Calculated properties

| Crystal | Space group | Case | Method | Remark | Result |
|---|---|---|---|---|---|
| cubic yttrium oxide | #206 | Niᵢ defect | G₀W₀@r2SCAN + r2SCAN relaxation energies | a lower state may be missing; less sure for a partly filled d or f shell; an unsure finite-size correction; the carriers may be the host's own; a charge may not be stable; the host's gap may be too narrow; not converged with the cell's size; not checked against measurements | transition level above valence band (+4/+3) 0.49 eV |
| B-niobium pentoxide | - | Fᵢ defect | G₀W₀@r2SCAN + r2SCAN relaxation energies | a lower state may be missing; the host's gap is unsure; the carriers probably lie mostly on the host's atoms; the guest may have taken a host atom's site; not converged with the cell's size; not checked against measurements | transition level above valence band (+2/+1) 1.81 eV |
| ordered GeSe₀.₇₅S₀.₂₅ | #2 | Bi_S defect, atomically ordered alloy | DD-RSH-CAM | may be too deep; spin-orbit coupling matters here, and is left out; this method missed its lab check | transition level above valence band (0/-1) 0.48 eV; transition level below conduction band (0/-1) 0.93 eV |
| c-boron nitride | - | B_N defect, μ_tot(q = +2) = 0 μB, μ_tot(q = +1) = 1 μB | HSE06 | the spin is unsure | transition level above valence band (+2/+1) 0.34 eV; transition level below conduction band (+2/+1) 5.45 eV |
| monoclinic zirconia | - | Ga_Zr defect, net magnetization 2 μB (q = +1), 1 μB (q = 0), metastable geometry for q = 0 | r2SCAN | the same atoms are lower as another defect; the host itself traps this carrier about as well; this method missed its lab check | transition level above valence band (+1/0) 0.01 eV; transition level below conduction band (+1/0) 4.14 eV |
| zinc blende gallium antimonide | #216 | Kᵢ defect | r2SCAN+rVV10 with HSE06 band edges + a hydrogenic model with r2SCAN's band mass | an unsure finite-size correction; a lower state may be missing; spin-orbit coupling matters here, and is left out | transition level above valence band (+1/0) 0.88 eV; transition level below conduction band (+1/0) 0.00 eV |
| free-standing 2H-WTe₂ monolayer with Ti at the W site | - | - | r2SCAN+rVV10 | such values missed their lab check | transition level above valence band (+1/0) -0.16 eV; transition level below conduction band (+1/0) 1.34 eV; transition level relative to the vacuum level (+1/0) -5.04 eV; transition level above valence band (0/-1) 0.46 eV; transition level below conduction band (0/-1) 0.71 eV; transition level relative to the vacuum level (0/-1) -4.42 eV |
| monoclinic hafnium oxide | #14 | Ba_Hf–N_O center, energetically preferred configuration in each charge state | DD-r2SCAN | not checked against measurements | transition level above valence band (+2/-1) 2.41 eV; pressure coefficient of the transition level's height above the valence band (+2/-1) 10 meV/GPa; pressure coefficient of the transition level's depth below the conduction band (+2/-1) -2 meV/GPa |
| alpha-alumina | #167 | Co_Al defect, net magnetization 0 μB (q = 0), 1 μB (q = -1), metastable geometry for q = -1 | DD-r2SCAN | a lower electronic state was found | transition level above valence band (0/-1) 4.38 eV; transition level below conduction band (0/-1) 5.77 eV |
| rutile titanium dioxide | #136 | Ru_Ti defect, μ_tot(q = +2) = 2 μB, μ_tot(q = +1) = 3 μB | HISS | depends on the cell's size; the host itself traps this carrier about as well; this method missed its lab check | transition level above valence band (+2/+1) 0.51 eV; transition level below conduction band (+2/+1) 3.65 eV |
| an adatom of F on free-standing monolayer WS2 (2H) under 2% biaxial tension | - | - | rev-vdW-DF2 | such values missed their lab check | transition level above valence band (+1/0) 0.23 eV; transition level below conduction band (+1/0) 1.22 eV; transition level relative to the vacuum level (+1/0) -5.64 eV; transition level above valence band (0/-1) 0.79 eV; transition level below conduction band (0/-1) 0.66 eV; transition level relative to the vacuum level (0/-1) -5.07 eV |
| α-quartz SiO2 | P3221 | Hf on Si's site next to N on O's site, in its lowest form at each charge | r2SCAN | the pair may not be bound; not checked against measurements | transition level above valence band (+1/0) 0.88 eV; pressure coefficient of the transition level's height above the valence band (+1/0) 67 meV/GPa; pressure coefficient of the transition level's depth below the conduction band (+1/0) 26 meV/GPa |
| wurtzite aluminum nitride | #186 | Be_Al–v_N center, energetically preferred configuration in each charge state | HSE06 | not checked against measurements | transition level above valence band (+2/+1) 1.57 eV; pressure coefficient of the transition level's height above the valence band (+2/+1) -27 meV/GPa; pressure coefficient of the transition level's depth below the conduction band (+2/+1) 71 meV/GPa |
| wurtzite GaN | P63mc | Mn on Ga's site next to interstitial N, in its lowest form at each charge | HSE06 | not checked against measurements | transition level above valence band (0/-1) 2.38 eV; pressure coefficient of the transition level's height above the valence band (0/-1) -4 meV/GPa; pressure coefficient of the transition level's depth below the conduction band (0/-1) 42 meV/GPa |
| diamond cubic silicon | - | Au_Si–Cᵢ center, μ_tot(q = -1) = 0 μB, μ_tot(q = -2) = 1 μB | r2SCAN | the same atoms are lower as another defect; the spin is unsure; may be a broken-symmetry spin state; one charge would lose its carrier to a band; this method missed its lab check | transition level above valence band (-1/-2) 0.84 eV; transition level below conduction band (-1/-2) -0.07 eV |
| zircon-type hafnium silicate | - | La_Hf defect, μ_tot(q = 0) = 1 μB, μ_tot(q = -1) = 0 μB | r2SCAN | less sure for a partly filled level; this method missed its lab check | transition level above valence band (0/-1) 0.12 eV; transition level below conduction band (0/-1) 5.87 eV |
| tausonite (strontium titanate) | - | Ir_Sr defect | r2SCAN with HSE06 band edges | spin-orbit coupling matters here, and is left out; less sure for a partly filled d or f shell; the host's gap is unsure | transition level above valence band (+1/-1) 2.48 eV; transition level below conduction band (+1/-1) 0.85 eV |
| wurtzite BeO | P63mc | interstitial Ag | HSE06 | a lower state may be missing; the carriers may be the host's own; less sure for a partly filled d or f shell; the host's gap may be too narrow; this method missed its lab check | transition level above valence band (+2/+1) 1.49 eV; transition level below conduction band (+2/+1) 8.07 eV |
| excess Mo atom in non-crystalline As₂Se₃ | - | mean of per-cell minimum-energy sites | r2SCAN | not checked against measurements; a learned potential made the glass; the guest binds to a flaw of the glass in some cells | transition level above valence band (+2/+1) 0.32 eV; transition level above valence band (+1/0) 0.72 eV |
| B3 aluminum arsenide | - | Ni_Al defect, energetically preferred configuration in each charge state | DD-r2SCAN | not checked against measurements | transition level above valence band (0/-1) 0.65 eV; pressure coefficient of the transition level's height above the valence band (0/-1) 18 meV/GPa; pressure coefficient of the transition level's depth below the conduction band (0/-1) -37 meV/GPa |
| ordered Mg₀.₇₅Cd₀.₂₅Te | #215 | Auᵢ defect, atomically ordered alloy | r2SCAN+rVV10 with HSE06 band edges | a lower state may be missing; spin-orbit coupling matters here, and is left out; less sure for a partly filled d or f shell; the host's gap may be too narrow | transition level above valence band (+1/-1) 1.97 eV; transition level below conduction band (+1/-1) 0.78 eV |
| IGZO | #10 | W_In–v_Zn center, ordered-cation cell, In site, coordination number 6 (O), d_avg = 2.19 Å, M = 1 μB (q = +2), M = 0 μB (q = +1) | r2SCAN | one charge would lose its carrier to a band; this method missed its lab check | transition level above valence band (+2/+1) -0.26 eV; transition level below conduction band (+2/+1) 2.05 eV |
| zinc blende gallium arsenide | #216 | Au_Ga defect, energetically preferred configuration in each charge state | r2SCAN | - | transition level above valence band (-1/-2) 0.60 eV; pressure coefficient of the transition level's height above the valence band (-1/-2) 12 meV/GPa; pressure coefficient of the transition level's depth below the conduction band (-1/-2) 99 meV/GPa |
| rutile tin dioxide | #136 | Cu_Sn defect, μ_tot(q = -1) = 2 μB, μ_tot(q = -2) = 1 μB | r2SCAN | one charge would lose its carrier to a band; this method missed its lab check | transition level above valence band (-1/-2) 2.15 eV; transition level below conduction band (-1/-2) -0.38 eV |